Simulation summary

formula; symmetry; measured; method; result
Tb5Mg24; I-43m, no. 217; -; r2SCAN; "theoretical density 3.21 g/cc; energy relative to the most stable decomposition products 13 meV atom⁻¹; DOS at the Fermi level 0.61 per eV per atom"
Sr7GdMn8Se8O48; P1, no. 1; -; r2SCAN+U; "theoretical density 4.79 g/cc; energy relative to the most stable decomposition products 145 meV atom⁻¹"
Ba2NiSn3; P-62m; -; r2SCAN; "theoretical density 5.64 g/cc; energy relative to the most stable decomposition products 217 meV atom⁻¹; atomisation energy per atom 3.51 eV/atom; DOS at the Fermi level 0.61 per eV per atom"
ThPd3; Pm-3m, no. 221; -; r2SCAN; "theoretical density 12.38 g/cc; energy relative to the most stable decomposition products 42 meV atom⁻¹; atomisation energy per atom 5.47 eV/atom; DOS at the Fermi level 0.38 per eV per atom"
Ag2MoO4; Fd-3m, no. 227; density 6.18 g/cm³; r2SCAN; "theoretical density 6.21 g/cc; energy relative to the most stable decomposition products -25 meV atom⁻¹; atomisation energy per atom 4.56 eV/atom"
Ac5RuS4; C2/m, no. 12; -; r2SCAN; "theoretical density 7.74 g/cc; energy relative to the most stable decomposition products 23 meV atom⁻¹; atomisation energy per atom 5.42 eV/atom; DOS at the Fermi level 0.53 per eV per atom"
Li2La8Si6O24(O2); P-6, no. 174; -; r2SCAN; "theoretical density 4.75 g/cc; energy relative to the most stable decomposition products 49 meV atom⁻¹; atomisation energy per atom 6.56 eV/atom"
Ga2SiS2; P-3m1; -; r2SCAN+D4; "theoretical density 3.59 g/cc; energy relative to the most stable decomposition products 21 meV atom⁻¹"
Mg3VO4; Pm-3m; -; r2SCAN+U; theoretical density 4.08 g/cc
CsK2In2AlSe6; C2, no. 5; -; r2SCAN+rVV10; "theoretical density 4.21 g/cc; energy relative to the most stable decomposition products 27 meV atom⁻¹; atomisation energy per atom 3.50 eV/atom"
AgAsS; Pnma, no. 62; -; r2SCAN; "theoretical density 5.08 g/cc; energy relative to the most stable decomposition products 17 meV atom⁻¹; atomisation energy per atom 3.02 eV/atom"
Y3Pt; Pnma, no. 62; -; r2SCAN; "theoretical density 6.84 g/cc; energy relative to the most stable decomposition products -7 meV atom⁻¹; atomisation energy per atom 5.27 eV/atom; DOS at the Fermi level 0.97 per eV per atom"
Sc5Si2Sb2; Cmce; -; r2SCAN; "theoretical density 4.50 g/cc; energy relative to the most stable decomposition products -27 meV atom⁻¹; atomisation energy per atom 4.81 eV/atom; DOS at the Fermi level 0.72 per eV per atom"
LiYH4; I41/a; -; r2SCAN; "theoretical density 2.53 g/cc; energy relative to the most stable decomposition products 78 meV atom⁻¹; atomisation energy per atom 3.06 eV/atom"
KB4CN3; P-6m2, no. 187; -; r2SCAN; "theoretical density 1.76 g/cc; energy relative to the most stable decomposition products 28 meV atom⁻¹; atomisation energy per atom 6.28 eV/atom"
TcSi22O44(SO4); C2; -; r2SCAN; "theoretical density 2.73 g/cc; energy relative to the most stable decomposition products 89 meV atom⁻¹; atomisation energy per atom 6.25 eV/atom"
Ta3V2BeSi3; Pnma, no. 62; -; r2SCAN; "theoretical density 9.64 g/cc; energy relative to the most stable decomposition products 116 meV atom⁻¹; atomisation energy per atom 6.18 eV/atom; DOS at the Fermi level 0.48 per eV per atom"
ScSeS; P2_1/c, no. 14; -; r2SCAN; "theoretical density 4.53 g/cc; energy relative to the most stable decomposition products 221 meV atom⁻¹; atomisation energy per atom 4.72 eV/atom"
CsSc16Te20; P2/m; -; r2SCAN+rVV10; "theoretical density 5.22 g/cc; energy relative to the most stable decomposition products 22 meV atom⁻¹; atomisation energy per atom 4.62 eV/atom; DOS at the Fermi level 0.40 per eV per atom"
ScPtP; P-62m, no. 189; -; r2SCAN; "theoretical density 9.44 g/cc; atomisation energy per atom 5.70 eV/atom; DOS at the Fermi level 0.132 per eV per atom"
AlSi2C2N; P3m1, no. 156; -; r2SCAN+rVV10; "theoretical density 3.24 g/cc; energy relative to the most stable decomposition products 34 meV atom⁻¹; atomisation energy per atom 6.34 eV/atom"
CrNbSe5; P2_1/m, no. 11; -; r2SCAN+rVV10; "theoretical density 5.92 g/cc; energy relative to the most stable decomposition products -10 meV atom⁻¹; atomisation energy per atom 4.20 eV/atom; DOS at the Fermi level 0.23 per eV per atom"
Cu6NbO8; I422, no. 97; -; r2SCAN; "theoretical density 5.25 g/cc; energy relative to the most stable decomposition products 122 meV atom⁻¹; atomisation energy per atom 4.62 eV/atom; DOS at the Fermi level 0.32 per eV per atom"
Mg6Zn4In3Te14; P-3m1, no. 164; -; rev-vdW-DF2; "theoretical density 4.94 g/cc; energy relative to the most stable decomposition products 49 meV atom⁻¹; DOS at the Fermi level 0.19 per eV per atom"